r²SCAN+U gives FeGaMgO4 [Imma, no. 74] an incompressibility of 179 GPa. DFT (r2SCAN) gives CoGd2Sn4 [Pnma, no. 62] an incompressibility of 75 GPa.